With r²SCAN with semicore states, we obtain for a Ga atom (bonded to 6 O at 1.91 to 2.30 Å) in amorphous form of Ga$_{2}$O$_{3}$ (defect-free, quenched sample 3) (remark: such values missed their lab check; a learned potential made the glass) a ⁷¹Ga quadrupolar coupling constant C_Q of 22.1 MHz.

Calculations on a Ga atom (with a share of the trapped electrons; neighbours O at 1.84, 1.89 and 1.92 Å; nearest metal In at 2.57 Å; 2.71 Å from the defect) at interstitial H (charge -1; as a hydroxyl; nearest metals In at 2.6 Å, Ga at 2.7 Å, In at 2.7 Å, In at 3.1 Å and Zn at 3.2 Å) in amorphous In-Ga-Zn-O (In:Ga:Zn = 10:1:1) with HSE06 on r²SCAN geometries (remark: such values missed their lab check; a learned potential made the glass; metals trap two of the electrons, and in HSE06 such forms are almost never as stable as charge +1; includes a lasting rearrangement of the glass) yield a ⁷¹Ga quadrupolar coupling constant C_Q of -19.6 MHz and a η$_{Q}$ of 0.66.

With r²SCAN, we obtain for a Ga atom (bonded to 5 O; 3.53 Å from the defect) at an O vacancy holding one H (charge -1; as H on metal; the missing O was bonded to 1 Ga and 2 Zn; nearest metals Zn at 1.3 Å, Zn at 1.6 Å, Ga at 1.7 Å, In at 3.1 Å and Zn at 3.5 Å) in low-density non-crystalline InGaZnO$_{4}$ (mass density 5.24 g/cm³) (remark: such values missed their lab check; a learned potential made the glass; metals trap two of the electrons, and in HSE06 such forms are almost never as stable as charge +1) a ⁷¹Ga quadrupolar coupling constant C_Q of -11.5 MHz and a η$_{Q}$ of 0.86.

With HSE06 on r²SCAN geometries, we obtain for a Ga atom (bonded to 5 O; 3.81 Å from the defect) at interstitial H (charge -1; as a hydroxyl; nearest metals Ga at 2.6 Å, Ga at 2.6 Å, Ga at 2.7 Å, Ga at 2.8 Å and Ga at 2.8 Å) in amorphous In-Ga oxide (In:Ga = 1:5) (remark: such values missed their lab check; a learned potential made the glass; metals trap two of the electrons, and in HSE06 such forms are almost never as stable as charge +1; includes a lasting rearrangement of the glass) a ⁷¹Ga quadrupolar coupling constant C_Q of 12.7 MHz.